First-principles data

At the PET-MAD-S 1.6 (machine-learned potential) level, a Cu-on-Au substitution (site 1 of 3) in Y4PtAu3 in Pmm2 (substitution level 1/12) shows a substitution energy E_sub of 1.31 eV. According to WC, a (0001) film of Ga2PAs (about 13 Å thick, with In for the outermost Ga) has a theoretical energy gap of 0.00 eV. At the rVV10 level, a two-dimensional (2D) nanosheet of TlNbOBr4 in C2 (1-layer) shows an electron effective mass of 0.59 m_0. According to DFT (PBEsol), CaAg2In in P63/mmc has an average volume per atom of 22.0 Å^3/atom.